DFT results

Within r2SCAN+rVV10, I4/mcm Mo2B(101) on P63/mmc Nb2GaC(0001) is found to have a work of separation of 5.26 J/m², a shortest distance across of 2.38 Å and a contact potential of -0.642 eV.